{"formula": "underdense amorphous InGaZnO4 of density 4.75 g/cm³", "case": "In atom (bonded to 5 O; 2.82 Å from the defect) at interstitial H (charge +1; as a hydroxyl; nearest metals Zn at 2.5 Å, Ga at 2.6 Å, Zn at 2.6 Å, In at 2.6 Å and In at 2.8 Å)", "xc": "LAK on r²SCAN geometries", "remark": "such values missed their lab check, which had only other elements; a learned potential made the glass", "¹¹⁵In nuclear quadrupole coupling constant (C_Q) [MHz]": 101}